First-principles data

[EAM (force field)] Co4PtNi (space group Pmm2): bulk modulus B0 = 185 GPa
[HSE06 hybrid DFT] CV2 (space group P-3m1): bulk modulus B0 = 263 GPa
[MACE-MPA-0 (machine-learned potential)] Al5N2PAs2 (space group R3m): bulk modulus B0 = 95 GPa
[GGA-PBEsol] ScPt3Ge (space group P4mm): bulk modulus B0 = 144 GPa
[r2SCAN meta-GGA] TiCo3Al2 (space group P4/mmm) (remark: doubtful): bulk modulus B0 = 179 GPa
[PET-OMat-S (machine-learned potential)] Fe3RhSi4 (space group R3): bulk modulus B0 = 198 GPa
[BLYP] Pd2AgSb (space group P4/mmm): bulk modulus B0 = 91 GPa
[SevenNet-0 (machine-learned potential)] MnInAsSe (space group R3m) (remark: not the ground state): bulk modulus B0 = 47 GPa
[HSE06 hybrid DFT] PtCoGeSi (space group P4mm) (remark: doubtful: a missing or small moment may come from starting with too little spin, or none): bulk modulus B0 = 190 GPa
[r2SCAN meta-GGA] VFeCu4 (space group Cmmm) (remark: doubtful): bulk modulus B0 = 145 GPa
[GGA-PBEsol] Na2H2Te (space group C2/c): bulk modulus B0 = 20 GPa
[r2SCAN+D3(BJ)] BSeS (space group P-1): bulk modulus B0 = 15 GPa
[DFT-LDA] SiSn (space group P63mc): bulk modulus B0 = 64 GPa
[GGA-PBEsol] TiTa4Mo (space group F-43m): bulk modulus B0 = 188 GPa
[EAM (force field)] Zr3PdNiCuAl3 (space group P-6) (remark: doubtful: it relaxed to a cell whose proportions differ from the given one's by over 8%): bulk modulus B0 = 118 GPa
[GGA-PBEsol] Ir3Co4 (space group R3m): bulk modulus B0 = 286 GPa
[WC] Tl2PdF3Cl (space group Amm2): bulk modulus B0 = 26 GPa
[GGA-PBEsol] Fe3PtNi12 (space group P4/mmm): bulk modulus B0 = 229 GPa
[r2SCAN meta-GGA] KBaSb (space group F-43m): bulk modulus B0 = 21 GPa
[GGA-PBEsol] PtAs (space group P63/mmc): bulk modulus B0 = 161 GPa
[HSE06 hybrid DFT] Ni3Cu3Ga2 (space group Pmmm): bulk modulus B0 = 160 GPa
[PET-OMAD-S (machine-learned potential)] Ta5Nb4 (space group Fmmm): bulk modulus B0 = 162 GPa
[PET-MAD-S 1.6 (machine-learned potential)] La2Rh3Hg (space group R-3m): bulk modulus B0 = 114 GPa
[r2SCAN meta-GGA] Ni2Ge (space group P-62m) (remark: doubtful): bulk modulus B0 = 177 GPa